DFT results

Task: estimate the PBE0-D3(BJ)/SMD//B3LYP-D4 with no outer waters result for the aqueous equilibrium [NbO(O2)2(H2O)2]⁻ + H2O2 ⇌ [Nb(O2)3(H2O)]⁻ + 2 H2O (ligand, in any protonation state: peroxide) (remark: not checked against measurements, and ωB97M-V/SMD's mean absolute error on binding constants is 8.1 log units).
Answer: decadic logarithm of Keq at 25 °C 5.3

Task: estimate the ωB97M-V/SMD//B3LYP-D4 with 12 explicit outer waters result for the aqueous equilibrium [SnCl3(OH)3]²⁻ + Cl⁻ + H⁺ ⇌ [SnCl4(OH)2]²⁻ + H2O (remark: not checked against measurements, and ωB97M-V/SMD's mean absolute error on binding constants is 1.8 log units).
Answer: decadic logarithm of Keq at 25 °C 1.3 and standard-state reaction Gibbs free energy (25 °C) -7.3 kJ mol⁻¹

Task: estimate the ωB97M-V/C-PCM//B3LYP-D4 with no outer waters result for the aqueous equilibrium [NbO(O2)(OH)2(H2O)2]⁻ + H2O2 ⇌ [NbO(O2)2(H2O)2]⁻ + 2 H2O (ligand, in any protonation state: peroxide) (remark: not checked against measurements, and ωB97M-V/SMD's mean absolute error on binding constants is 8.1 log units).
Answer: decadic logarithm of Keq at 25 °C 3.6

Q: What does ωB97M-V/SMD//B3LYP-D4 with 12 explicit outer waters give for the aqueous equilibrium [VO2Cl(OH)]⁻ + Cl⁻ + H⁺ ⇌ [VO2Cl2]⁻ + H2O (remark: not checked against measurements, and ωB97M-V/SMD's mean absolute error on binding constants is 1.8 log units)?
A: The decadic logarithm of Keq at 25 °C is -4.4 and the standard-state reaction Gibbs free energy (25 °C) is 25.1 kJ mol⁻¹.

Task: estimate the PBE0-D3(BJ)/SMD//B3LYP-D4 with 12 explicit outer waters result for the conversion of [Si(C3H3O4)(OH)3(H2O)] to [Si(C3H2O4)(C3H3O4)(OH)(H2O)2] in water with uptake of C3H4O4 and release of H2O (ligand, in any protonation state: malonate) (remark: not checked against measurements, and ωB97M-V/SMD's mean absolute error on binding constants is 1.8 log units).
Answer: decadic logarithm of Keq at 25 °C -1.8

Task: estimate the PBE0-D3(BJ)/SMD//B3LYP-D4 with no outer waters result for the conversion of [TaO(OH)3(H2O)2] to [TaF(OH)4(H2O)] in water with uptake of HF and release of H2O (remark: not checked against measurements, and ωB97M-V/SMD's mean absolute error on binding constants is 8.1 log units).
Answer: decadic logarithm of Keq at 25 °C 10.5

Task: estimate the PBE0-D3(BJ)/SMD//B3LYP-D4 with no outer waters result for the substitution step from [NbOF3(OH)(H2O)]⁻ to [NbOF4(H2O)]⁻ in water (HF consumed, H2O released) (remark: not checked against measurements, and ωB97M-V/SMD's mean absolute error on binding constants is 8.1 log units).
Answer: decadic logarithm of Keq at 25 °C 8.4

Task: estimate the DLPNO-CCSD(T)/CBS//B3LYP-D4 plus ωB97M-V/SMD solvation with no outer waters result for the aqueous equilibrium [GeF3(OH)2]⁻ + HF ⇌ [GeF4(OH)(H2O)]⁻ (remark: not checked against measurements, and ωB97M-V/SMD's mean absolute error on binding constants is 8.1 log units).
Answer: decadic logarithm of Keq at 25 °C 1.2

Task: estimate the ωB97M-V/SMD//B3LYP-D4 with no outer waters result for the conversion of [WO(OH)3(H2O)2] to [WOF(OH)2(H2O)2] in water with uptake of HF and release of H2O (remark: not checked against measurements, and ωB97M-V/SMD's mean absolute error on binding constants is 8.1 log units).
Answer: decadic logarithm of Keq at 25 °C 7.9 and standard-state reaction Gibbs free energy (25 °C) -45.3 kJ mol⁻¹

Q: What does DLPNO-CCSD(T)/CBS//B3LYP-D4 plus ωB97M-V/SMD solvation with no outer waters give for the aqueous equilibrium [Sn(HO2)(OH)5]²⁻ + H2O2 ⇌ [Sn(HO2)2(OH)4]²⁻ + H2O (ligand, in any protonation state: peroxide) (remark: not checked against measurements, and ωB97M-V/SMD's mean absolute error on binding constants is 8.1 log units)?
A: The decadic logarithm of Keq at 25 °C is 2.2.

Q: What does ωB97M-V/SMD//B3LYP-D4 with 12 explicit outer waters plus a DLPNO-CCSD(T) correction found without them give for the aqueous equilibrium [Sn(OH)4(H2O)2] + HSO4⁻ + H⁺ ⇌ [Sn(SO4)(OH)2(H2O)3] + H2O (ligand, in any protonation state: sulfate) (remark: not checked against measurements, and ωB97M-V/SMD's mean absolute error on binding constants is 1.8 log units)?
A: The decadic logarithm of Keq at 25 °C is 5.3.

Task: estimate the r²SCAN-D4/SMD//B3LYP-D4 with 12 explicit outer waters result for the uptake of dissolved C2H5NO2 by the aqueous [VO2(H2O)4]⁺ cation to form [VO(C2H5NO2)(OH)2(H2O)2]⁺ with loss of one H2O (ligand, in any protonation state: glycinate) (remark: not checked against measurements, and ωB97M-V/SMD's mean absolute error on binding constants is 1.8 log units).
Answer: decadic logarithm of Keq at 25 °C 0.4